We ran DFT (r2SCAN) on TlGaO2 (P21/m) and found that its mass per unit volume is 7.92 g cm⁻³ and its cohesive energy E_c is 4.17 eV/atom.
We ran HSEsol on BaAgCuSiSe4 (I-4) and found that its calculated energy band gap is 1.5 eV.
When SrNb3O6 (P6_3/mcm) is calculated with DFT (r2SCAN), the volume per atom is 14 Å^3/atom.
We ran DFT (r2SCAN) on interstitial H in Ru4ZnSi3 (Im-3m) (remark: in a cell of 8 atoms) and found that its E_bind (single H interstitial) is -1.06 eV and its relaxation volume of one H interstitial is 4.9 Å^3.
When MgHf2ZnAl8 (I-4m2) is calculated with DFT (r2SCAN), the E_form is -0.2 eV/atom.
We ran r2SCAN+rVV10 (on a learned potential's structures, which DFT didn't relax again where its forces were small, with any size correction from that potential's own relaxations) on YSn2O3Cl (P4/nmm) and found that its V_O hopping barrier E_mig for the easiest percolating pathway is 0.34 eV.
We ran DFT (r2SCAN) on Lu15IrO24 (C2) and found that its magnetic moment per atom is 0.0 Bohr magnetons per atom.
We ran r2SCAN+rVV10 on BaZn2As2 (P-3m1) and found that its mass per unit volume is 5.85 g cm⁻³, its E_compound − E_competing phases is 46 meV per atom and its cohesive energy E_c is 3.14 eV/atom.
We ran DFT (r2SCAN) on the (100) surface of Pd2AuPb (P4/mmm) and found that its surface energy γ is 0.9 J/m².
When the (103) surface of Rh4Ga2Al3 (I4/mmm) is calculated with DFT (r2SCAN), the work function φ is 4.2 eV.
When SrLaInS4 (Pnma) is calculated with the study of doping limits (r2SCAN+rVV10, against HSE06's band edges), the p-type Fermi-level pinning energy above the valence-band maximum is 1.33 eV, the E_C − E_F at the n-type doping limit is 0.66 eV and the lesser of the p-type doping limit above E_V and the n-type doping limit below E_C is 0.66 eV.
We ran DFT (r2SCAN) on the (2-11) surface of MgIn5Nb6O24 (P-1) (on: anion) and found that its anion-site hydrogen adsorption energy ΔE_ads is -2.91 eV.